(11-20)-oriented VNbN₂ surface [P3m1, trigonal], 7.8 Å film
functional: PBE
DOS near EF (about ±0.2 eV): 0.561 states/eV per atom

Ga3Al3PAs5 [P3m1], Sn substituting for As (site 5 of 5), 20% Sn
functional: PW91
remark: doubtful
total spin magnetic moment of the cell: 0.272 μ_B
maximum site-projected spin moment: 0.063 μ_B